{"formula": "Ba2SrCaSe4", "sg": "P2/m", "case": "p-type carriers", "xc": "HSE06 + SOC", "Seebeck coefficient at 900 K (doping 1e+18 per cm³) [μV/K]": 665, "Seebeck coefficient at 900 K (doping 1e+19 per cm³) [μV/K]": 467, "Seebeck coefficient at 900 K (doping 1e+20 per cm³) [μV/K]": 275, "Seebeck coefficient at 900 K (doping 1e+21 per cm³) [μV/K]": 118}